Q: What does HSE12 give for Sr7CaSb2As2 (Immm) (close pair) (remark: doubtful: it includes the strain energy of another functional's geometry)?
A: The interaction energy of the pair (negative for attraction) is -0.020 eV.

Q: What does DFT (LDA) give for Sn7LiSe8 (Fmmm) (closely spaced dopants) (remark: doubtful: it includes the strain energy of another functional's geometry)?
A: The interaction energy of the pair (negative for attraction) is 0.289 eV.

Q: What does optB88-vdW give for La6Sc3Pd2Ir10Sb9 (C222) (close pair) (remark: doubtful: it includes the strain energy of another functional's geometry)?
A: The interaction energy of the pair (negative for attraction) is -0.052 eV.

Q: What does hybrid DFT (HSE06) give for Ni2Zn10Ag15Au6 (P1) (dopants far apart) (remark: doubtful: it includes the strain energy of another functional's geometry)?
A: The interaction energy of the pair (negative for attraction) is 0.085 eV.

Q: What does HSEsol give for GaPt10Ir2Mn3 (P4mm) (middle dopant pair) (remark: doubtful: it includes the strain energy of another functional's geometry)?
A: The interaction energy of the pair (negative for attraction) is 0.204 eV.

Task: estimate the hybrid DFT (HSE06) result for Pb7GaS4Te4 (Cm) (closely spaced dopants) (remark: doubtful: it includes the strain energy of another functional's geometry).
Answer: interaction energy of the pair (negative for attraction) -0.456 eV

Q: What does MS0 give for Cr15Sb (Immm) (closely spaced dopants) (remark: doubtful: it includes the strain energy of another functional's geometry)?
A: The interaction energy of the pair (negative for attraction) is 0.679 eV.

Q: What does r2SCAN+D3(BJ) give for B24AuSi7 (P1) (dopants far apart) (remark: doubtful: the reference from which the result counts may be unsound)?
A: The interaction energy of the pair (negative for attraction) is -0.773 eV.